First-principles data

The band of the Si-O stretch of OH bonded to Si (the lower in wavenumber of 2 such; one mode per cell) at the reacting site before the step O-H* + O-SiH3* → (O)2SiH2* + H2 (earlier: SiH3(NiPr2) binds at O-H and loses NiPr2 as HNiPr2) on amorphous SiO2 with 4.1 OH/nm² (1.5 nm² per periodic cell) was studied in rev-vdW-DF2 (remark: one small patch, and a learned potential made the glass), where its mean bond length ⟨r⟩ of the stretching bonds equals 1.642 Å.